DFT results

| compound | symmetry | system | method | E_vac − EF [eV] |
|---|---|---|---|---|
| TiGeSi | Fdd2 | (010) surface plane, 8.6 Å film | GGA-PBEsol | 3.97 |
| Ag | - | (0001) film, about 14 Å thick, with Rh for the outermost Ag | PW91 | 5.32 |